First-principles data

Task: estimate the PET-OMat-S (machine-learned potential) result for Hf2MoSb in P4/mmm.
Answer: formation energy -0.27 eV/atom

Q: What does PET-OMAD-S (machine-learned potential) give for Ti5Pd in Cmmm?
A: The formation energy is -0.21 eV/atom.

Task: estimate the HSE06 result for CaCdAg4 in F-43m (remark: doubtful: it includes the strain energy of another functional's geometry).
Answer: formation energy -0.19 eV/atom

Task: estimate the OFR2 result for SrCaSi in F-43m.
Answer: formation energy -0.44 eV/atom

Q: What does MACE-MPA-0 (machine-learned potential) give for FeRhPt4 in Amm2?
A: The formation energy is -0.08 eV/atom.

Task: estimate the r2SCAN+SOC result for Zr2Ir in I4/mcm.
Answer: formation energy -0.74 eV/atom

Task: estimate the LDA result for K3TlF4 in Pm-3m.
Answer: formation energy -2.62 eV/atom

Task: estimate the LDA result for CoPtNiSi3 in R3m (remark: doubtful: it includes the strain energy of another functional's geometry).
Answer: formation energy -0.44 eV/atom

Q: What does MACE-MPA-0 (machine-learned potential) give for TaBiO5 in P4/n?
A: The formation energy is -1.79 eV/atom.

Task: estimate the optPBE-vdW result for YGaCu2Te4 in P2/m.
Answer: formation energy -0.46 eV/atom

Q: What does PBEsol give for Sc2Ru3Al in Cmmm?
A: The formation energy is -0.53 eV/atom.

Q: What does LDA give for K2Rb2SeSO6 in P3m1 (remark: doubtful: it includes the strain energy of another functional's geometry)?
A: The formation energy is -1.88 eV/atom.

Q: What does AM05 give for SrNiAuZn2 in Cmcm?
A: The formation energy is -0.29 eV/atom.

Task: estimate the HSE06 result for Sb3Al2PAs4 in R3m.
Answer: formation energy -0.06 eV/atom

Task: estimate the MS-B86bl result for CdHg2ZnTe4 in P-4m2.
Answer: formation energy -0.32 eV/atom

Q: What does r2SCAN give for Ti2Rh2Co3Ni in Fmmm?
A: The formation energy is -0.33 eV/atom.

Task: estimate the PET-OMat-S (machine-learned potential) result for Ge3SeTe2 in C2/c.
Answer: formation energy -0.11 eV/atom

Q: What does mBEEF give for Ta2Nb2GeSi in P4mm?
A: The formation energy is -0.33 eV/atom.

Q: What does PBEsol give for In2Ga2Al3As7 in R3m?
A: The formation energy is -0.31 eV/atom.

Q: What does PBEsol give for HfZrAuZn in P4mm?
A: The formation energy is -0.36 eV/atom.

Task: estimate the AM05 result for Hf2TaSn in Cmcm (remark: doubtful: it includes the strain energy of another functional's geometry).
Answer: formation energy -0.24 eV/atom

Q: What does MACE-MPA-0+D3(BJ) (machine-learned potential) give for AlPSiSe in P3m1?
A: The formation energy is -0.37 eV/atom.

Task: estimate the rVV10 result for TiSn2SSe5 in P3m1.
Answer: formation energy -0.56 eV/atom

Task: estimate the r2SCAN result for AuGaS2 in R-3m.
Answer: formation energy -0.50 eV/atom